At the r2SCAN+rVV10 level, a surface O atom (bonded to 3 Al, and to Al of the adsorbate; 1.6 Å below the adsorbate-free surface's top heavy atom) beside reacted AlMe3 (split into C2H6Al (on O) and CH3 (on Al)) on Al2O3 (amorphous, 7.2 surface OH per nm²) (coverage 0.90 per nm²) (remark: one small patch, and a learned potential made the glass; the surface is metastable, as it has a lower form; other products may be lower) shows a smallest bonded O–Al distance of 1.88 angstrom, a longest O–Al bond length of 2.12 angstrom and a d(O–Al_ads) of 1.94 angstrom.